{"formula": "Sr2Cu3O5", "sg": "Cmmm", "case": "+1% biaxial strain in the (010) plane", "xc": "HSE06 hybrid DFT", "calculated band gap E_g [eV]": 0.00}
{"formula": "Ta₄CrW₃N₄ (tantalum chromium tungsten nitride)", "sg": "I4mm", "case": "(001) in-plane biaxial strain of +3%", "xc": "LAK", "D(E) averaged from about 0.4 eV below to about 0.4 eV above E_F [states/eV per atom]": 0.317}
{"formula": "Lu₄FeCd₃ intermetallic", "sg": "P4/mmm", "xc": "GAM", "formation enthalpy [eV/atom]": 0.00}
{"formula": "OsTeSe", "sg": "P2/m", "xc": "PET-OMat-S (machine-learned potential)", "minimum optical phonon frequency ω_min at the Γ point (imaginary modes negative) [cm-1]": 93.93}